Within RPBE//r2SCAN+rVV10, the reaction Sr(NH2)* + F* → Sr vacancy + SrF(NH2)(g) at a top Sr atom (originally bonded to 7 F) on SrF2(111) facet (1.29 nm² cell) (remark: not checked against measurements) is found to have a desorption energy (E_des) of the etch product of 4.65 eV.
An O atom (in C3H8AlO2; bonded to C and Al; accepting an H bond from O) of the adsorbed product of the step O-AlMe(OiPr)* + H2O → O-Al(OH)(OiPr)* + CH4 (earlier: AlMe2(OiPr) monomer binds at O-H and loses Me as CH4) on hydroxyl-terminated α-Al2O3(0001) at a bridging OH coverage of 15.3 nm⁻² (coverage 0.73 per nm²) was studied in HSE06 ΔSCF on r2SCAN+rVV10 geometries (remark: its lab check passed, but had no case like this; the product may have lower forms), where its ΔEB(O 1s) relative to the substrate line equals 0.51 eV.